First-principles data

Within r2SCAN, GaN (hexagonal, P63mc) with 2.78% Sn occupancy on the N site (1.2×10²¹ cm⁻³) (periodic array of neutral dopants, at the undoped r2SCAN lattice, no spin-orbit coupling) (remark: not checked against measurements) is found to have a host-core-aligned shift of the valence band maximum (VBM) with doping of -0.113 eV, an unfolded spectral weight of the valence band maximum of 80 %, a Sn contribution to the valence band maximum of 0.7 %, a VBM spin splitting (minority − majority) of 0.012 eV, a doping-induced conduction band edge shift (aligned at the host cores) of 0.074 eV and an unfolded spectral weight of the conduction band minimum of 91 %.

Within HSE06 on r2SCAN+rVV10 geometries, polar Pca2₁ ZrO₂ containing Sr on 6.25% of cation sites together with compensating O-site vacancies on 3.12% of O sites ((111) film at 0% biaxial strain, one quasi-random Zr30Sr2O62 cell, uniform polarization reversal through the tetragonal structure) (remark: not checked against measurements; the tetragonal structure is distorted; the reversed state isn't stable) is found to have a barrier height to the tetragonal (t) phase of 24.7 meV per formula unit.

Within r2SCAN, a periodically ordered alloy containing 1 Ir_Ru per 16 Ru lattice sites in ruthenium (Ru) [P6₃/mmc, #194] (neutral Ru15Ir cell of symmetry P-6m2, in tension along [0001], other stresses relaxed) (remark: not checked against measurements; earlier instabilities weren't tested; the pure host has one before its peak) is found to have an ideal tensile strength (first maximum of the true stress) of 44.2 GPa, an engineering strain at the peak of the tensile stress–strain curve of 11 % and a change in ideal tensile strength relative to the pure host of -2.9 %.

N(CH₃)₂-precovered (3.9 nm⁻²), Si-terminated TaSi₂(101̄2) with adsorbed SiH₂I₂ (1.53 nm² cell) was studied in r2SCAN+rVV10//rev-vdW-DF2 (remark: the same calculation in rev-vdW-DF2 missed its lab check on clean surfaces; an adsorbed state may be short-lived; it may split as it lands), where its adsorption energy ΔE_ads (exothermic negative) equals -0.43 eV.

Within r2SCAN + T-matrix and Boltzmann transport, the point defect Nb_Ga in gallium nitride (GaN) (charge +1, 1 unpaired electron, no free-carrier scattering, 1e20 defects/cm³, averaged over directions) (remark: this method missed its lab check on dopants that give free carriers; the defect's scattering is probably a little low; leaves out scattering by the defect's spin or reorientation) is found to have a lattice thermal conductivity (T = 300 K, boundary mean free path Λb = 20 nm) of 17.1 W/mK, a lattice thermal conductivity (T = 300 K, boundary mean free path Λb = 100 nm) of 38.0 W/mK and a lattice thermal conductivity (T = 300 K, boundary mean free path Λb = 1000 nm) of 66.0 W/mK.

one Ta adatom on freestanding perfect h-BN monolayer with the in-plane lattice expanded by 6% biaxially (at the transition state for passing through) was studied in r2SCAN+rVV10, where its distance from the sheet's mid-plane equals 0.07 Å, its QTAIM charge of Ta equals 1.86 e, its local magnetic moment on the Ta atom from Hirshfeld partitioning equals 0.81 Bohr magnetons, its net spin moment equals 1 Bohr magnetons, its minimum Ta–N distance equals 2.01 Å and its minimum Ta–B distance equals 2.12 Å.

A C atom (in C4H10Ga; bonded to 2 H, C and Ga; one of 2 alike) of reacted GaEt3 (split into C4H10Ga (on O) and C2H5 (on Zn)) on (0001)-oriented wurtzite-phase ZnO, surface-hydroxylated to 5.6 bridging OH groups/nm² (coverage 0.92 per nm²) was studied in r2SCAN+rVV10 (remark: the slab has an unscreened polarization field; other products may be lower), where its C-H bond length (min) equals 1.09 Å, its length of the longest carbon–hydrogen bond equals 1.10 Å, its length of the C–C bond equals 1.53 Å, its d(C–Ga) equals 1.98 Å and its height above the topmost non-hydrogen atom of the adsorbate-free surface equals 3.4 Å.

near-interfacial O_i defect in an a-Al₂O₃/a-In₃GaZn₂O₈ stack (2.4 Å into the amorphous In3GaZn2O8 from interface 1, bonded to 2 Ga + 1 O at charge +2, bonded to 2 Ga + 1 Zn at charge -2) was studied in r2SCAN (remark: one site in one model; the glass itself may hold the carrier; the defect moves or rebonds away from this site; the same calculation in HSE06 missed its lab check), where its (+1/0) charge transition level above the a-In₃GaZn₂O₈ VBM equals 0.24 eV.